First-principles data

Task: estimate the PBEsol on HSE06 geometries result for a Tc-for-Al substitution (Tc(Al)) in α-aluminum(III) oxide (charge +1, spin 3/2, about C3 symmetry, nucleus: Al with 6 O at 1.82 to 2.01 Å, 2.86 Å from the atom with the most spin, mean of 3 alike) (remark: the isotropic part lacks core polarization).
Answer: a_iso(²⁷Al) 7.03 MHz and b(²⁷Al) = (A_∥ − A_iso)/2 0.88 MHz

Task: estimate the r2SCAN on HSE06 geometries result for a Sc-for-Al substitution adjacent to the H interstitial (Sc(Al)–H(i)) in aluminium nitride (AlN) (charge 0, spin 1/2, about Cs symmetry, nucleus: Al with 4 N at 1.88 to 1.90 Å, 3.95 Å from the atom with the most spin, mean of 2 alike) (remark: this charge is never the stable one; the isotropic part lacks core polarization).
Answer: a_iso(²⁷Al) 26.7 MHz and b(²⁷Al) = (A_∥ − A_iso)/2 2.86 MHz